Sr₃La₃P₃Te₂Se (Cm) by optB88-vdW (remark: doubtful: it includes the strain energy of another functional's geometry) -> energy of mixing ΔE_mix (reference states: SrLaPSe and SrLaPTe, both in space group R3m) 8.312 meV per atom